DFT results

ZrCuP2 (P4/nmm, #129); r2SCAN; atomic volume: 15.1 Å³/atom
Cs2TlFeF6 (Fm-3m, #225); HSE06; calculated minimum direct band gap: 3.94 eV; calculated band gap with SOC: 3.91 eV
Mg2MnNb2O8 (C2/c, #15); r2SCAN+U; rigidity modulus: 63.7 GPa; Young's modulus E: 166 GPa; Poisson's ratio: 0.31; ρ_calc: 4.68 g/cm^3; bulk modulus B: 141 GPa; universal anisotropy index (5G_V/GR + KV/KR − 6): 0.22
Zr5Ta (Cm, #8); r2SCAN; ρλ figure of merit along the worst transport axis: 17.3 ×10⁻¹⁶ Ω m²
LiO2 (Immm, #71); r2SCAN; interband imaginary permittivity ε″ at 0.5 eV: 1.4; interband imaginary permittivity ε″ at 0.75 eV: 0.46; interband imaginary permittivity ε″ at 1 eV: 6.5; interband imaginary permittivity ε″ at 1.25 eV: 9.8; interband imaginary permittivity ε″ at 1.5 eV: 4.3; interband imaginary permittivity ε″ at 2 eV: 1.9
Y4RuIr2 (R-3m, #166); r2SCAN; atomic volume: 22.3 Å³/atom
Ba5Si6 (Cmmm, #65); r2SCAN; closest Si–Si contact distance: 2.42 Å; NN Ba–Si separation: 3.42 Å
Y5BiP6 (C2/m); r2SCAN; principal EFG component Vzz at the Bi site: 1.83 ×10²¹ V/m²; EFG asymmetry parameter η at the Bi site: 0.42; Bi quadrupolar coupling magnitude: 18.7 MHz; highest Bi NQR frequency: 3.07 MHz